First-principles data

Rb2Ag4S3 in C2/m, I substituting for S (site 3 of 3), 1 in 12 / PBEsol / substitution energy: 0.39 eV
monoclinic indium germanate, W atom occupying an In lattice site (W_In), 1/6 substitution / r2SCAN+rVV10 / substitution energy: 2.09 eV
tetragonal CaMnRuSi2 in I-4m2, Ga atom occupying a Si lattice site (Ga_Si), 1/10 substitution / HSE06 (remark: doubtful: it includes the strain energy of another functional's geometry) / substitution energy: 0.71 eV
magnesium aluminum oxide spinel, Hg atom occupying an Al lattice site (Hg_Al), 1/16 substitution / LDA (remark: doubtful: it includes the strain energy of another functional's geometry) / substitution energy: 9.73 eV